VO(OH) (Pnma): theory against experiment

Density. Calculations give 3.99 g/cm³ with DFT (r2SCAN), 3.96 g/cm³ with r2SCAN+U, 4.05 g/cm³ with r2SCAN+rVV10 and 4.01 g/cm³ with r2SCAN+U+rVV10. Experiment gives 4 g/cm³ (montroseite).